* orthorhombic LaYO3 [Pnma], Ce substituting for La, 1 in 8: PBEsol+SOC net μ_spin per cell 0.933 μB, largest atomic spin magnetic moment 0.902 μB, maximum absolute site-resolved orbital moment m_orb 0.623 μB
* scheelite HfGeO4, manganese atom occupying a germanium lattice site, 1-in-4 replacement: r2SCAN+rVV10 net μ_spin per cell 3 μB, largest atomic spin magnetic moment 2.506 μB
* Ga2S2Te [I4_1md, tetragonal], antimony atom occupying a tellurium lattice site, 1-in-8 replacement: BEEF-vdW net μ_spin per cell 0.999 μB, largest atomic spin magnetic moment 0.314 μB
* ZnIn2SSe3 [P1, triclinic], antimony atom occupying a selenium lattice site (site 2 of 3), 1-in-15 replacement: r2SCAN+rVV10 net μ_spin per cell 1 μB, largest atomic spin magnetic moment 0.343 μB
* KHg2AlS4 [I222, orthorhombic], neutral antisite mercury on the aluminum sublattice, cell size N_atoms = 32: r2SCAN+rVV10 net μ_spin per cell 0.958 μB, largest atomic spin magnetic moment 0.135 μB
* ceria (CeO2) [Fm-3m, cubic], praseodymium atom occupying a cerium lattice site, 1-in-16 replacement: r²SCAN net μ_spin per cell 1 μB, largest atomic spin magnetic moment 1.187 μB
* tetragonal SrMoO4, tantalum atom occupying a molybdenum lattice site, 1-in-4 replacement: DD-r2SCANH net μ_spin per cell 1 μB
* Mg2MnCl6, neutral chlorine vacancy defect (next to 1 Mg and 2 Mn) in a sheet, cell size N_atoms = 27: r2SCAN+rVV10 net μ_spin per cell 14 μB, largest atomic spin magnetic moment 4.563 μB
* Zn2SiO4 [I-42d], In substituting for Si, 1 in 4: r²SCAN net μ_spin per cell 1 μB, largest atomic spin magnetic moment 0.130 μB
* NaScIn2Cl6 [R3, rhombohedral], neutral indium vacancy defect (site 1 of 2), cell size N_atoms = 30: r2SCAN+rVV10 net μ_spin per cell 1 μB, largest atomic spin magnetic moment 0.397 μB
* Hf2Zr2S7Se [P3m1, trigonal], neutral hafnium interstitial, cell size N_atoms = 48: rVV10 (remark: doubtful) net μ_spin per cell 0.415 μB, largest atomic spin magnetic moment 0.033 μB
* HfVSi2O7 [C2, monoclinic], nitrogen atom occupying an oxygen lattice site (site 1 of 4), 1-in-21 replacement: r²SCAN net μ_spin per cell 8 μB, largest atomic spin magnetic moment 2.223 μB